| Crystal | Case | Functional | Remark | ¹⁷O C_Q [MHz] |
|---|---|---|---|---|
| amorphous InGaZnO$_4$ quenched at 270 K/ps | O atom (bonded to 2 In, 1 Ga and 1 Zn at 1.84 to 2.42 Å), quenched sample no. 3, free of defects | r²SCAN with semicore states | such values missed their lab check; a learned potential made the glass | 5.26 |